Simulation summary

We ran r2SCAN+rVV10 shifted to the HSE06 gap on CsRb2YBr6 [P21/c] and found that its static index of refraction (electronic only) is 1.69, its ion-clamped dielectric constant is 2.86, its RI at 589 nm is 1.72, its Δn (long-wavelength limit) is 0.011, its optical birefringence at 589 nm is 0.011 and its V-number is 34. We ran r2SCAN+rVV10 shifted to the HSE06 gap on triclinic C9H16CuN2O7 [P-1] and found that its static index of refraction (electronic only) is 1.60, its ion-clamped dielectric constant is 2.56, its RI at 589 nm is 1.62, its Δn (long-wavelength limit) is 0.219, its optical birefringence at 589 nm is 0.234 and its V-number is 48.